Simulation summary

Cu5AgBe4 intermetallic [P4/m]; r2SCAN; shear elastic modulus 41 GPa; Young's modulus of elasticity 113 GPa
TiTaO4 [Pmn21]; r2SCAN; shear elastic modulus 95 GPa; Young's modulus of elasticity 244 GPa
Ti3S4 (titanium sulfide) [P6_3/m]; PBEsol; shear elastic modulus 58 GPa; Young's modulus of elasticity 141 GPa
SrGa2P2 (strontium gallium phosphide) [P2/m]; r2SCAN; shear elastic modulus 47 GPa; Young's modulus of elasticity 114 GPa
RaGeO3 [P2_12_12_1]; r2SCAN; shear elastic modulus 24 GPa; Young's modulus of elasticity 63 GPa
Cs8SnSb4 (cesium tin antimonide) [Fd-3m]; r2SCAN; shear elastic modulus 6 GPa; Young's modulus of elasticity 14 GPa
RuAlB (ruthenium aluminum boride) [Cmcm]; r2SCAN; shear elastic modulus 81 GPa; Young's modulus of elasticity 217 GPa
Li2MgGa intermetallic [F-43m]; PBEsol; shear elastic modulus 25 GPa; Young's modulus of elasticity 60 GPa
Ag3Cd3Ga11Te20 (silver cadmium gallium telluride) [R3]; r²SCAN+rVV10; shear elastic modulus 17 GPa; Young's modulus of elasticity 44 GPa
FeCrO3 (iron chromium oxide) [Pna2_1]; r²SCAN+U; shear elastic modulus 66 GPa; Young's modulus of elasticity 177 GPa
Sc4Nb5C4N5 [P63mc]; r2SCAN; shear elastic modulus 191 GPa; Young's modulus of elasticity 462 GPa
iridium(IV) oxide [Pbcn]; PBEsol; shear elastic modulus 98 GPa; Young's modulus of elasticity 261 GPa